Task: estimate the r²SCAN+rVV10//rev-vdW-DF2 result for the HCHO* → CH₂* + O* step on the Si-terminated IrSi(011) slab (axes b < a < c) (remark: not checked against measurements).
Answer: reaction energy (each species adsorbed separately) 0.31 eV